Calculated properties

We ran r2SCAN on double perovskite Sr2LuRuO6 and found that its largest altermagnetic band splitting is 0.10 eV, its mean altermagnetic spin-splitting energy ⟨ΔE⟩ is 0.016 eV and its energy of the lowest non-altermagnetic order relative to the lowest altermagnetic order is 0.2 meV per magnetic atom.
We ran r2SCAN on double perovskite LiSm2OsO6 and found that its largest altermagnetic band splitting is 0.08 eV, its mean altermagnetic spin-splitting energy ⟨ΔE⟩ is 0.017 eV and its energy of the lowest non-altermagnetic order relative to the lowest altermagnetic order is -1.1 meV per magnetic atom.
We ran r2SCAN+U on V2F7 (space group C2/c, #15) and found that its largest altermagnetic band splitting is 0.12 eV, its mean altermagnetic spin-splitting energy ⟨ΔE⟩ is 0.028 eV and its energy of the lowest non-altermagnetic order relative to the lowest altermagnetic order is 0.8 meV per magnetic atom.
We ran r2SCAN+U on FeAsO3 (space group Pnma, #62) and found that its largest altermagnetic band splitting is 0.19 eV, its mean altermagnetic spin-splitting energy ⟨ΔE⟩ is 0.028 eV and its energy of the lowest non-altermagnetic order relative to the lowest altermagnetic order is 14.0 meV per magnetic atom.